DFT results

r2SCAN meta-GGA run on TiNbP (space group Pnma) finished: R(450 nm) = 52 %, R(550 nm) = 54 %, R(633 nm) = 55 %, R(650 nm) = 56 %
r2SCAN meta-GGA run on NiHfON (space group P21/m) finished: calculated fundamental gap including spin–orbit effects = 0.00 eV
r2SCAN meta-GGA run on monoclinic intermetallic Fe3Rh2Ir4 (space group C2/m) finished: elastic constant C11 = 459 GPa, elastic constant C12 = 199 GPa, elastic constant C13 = 128 GPa, elastic constant C22 = 391 GPa, elastic constant C23 = 221 GPa, elastic constant C33 = 436 GPa
r2SCAN meta-GGA run on rhombohedral lanthanum molybdenum oxide La6MoO12 (space group R-3) finished: absolute value of the nuclear quadrupole coupling constant of molybdenum = 3.09 MHz, Mo NQR frequency ν_NQR (highest line) = 0.927 MHz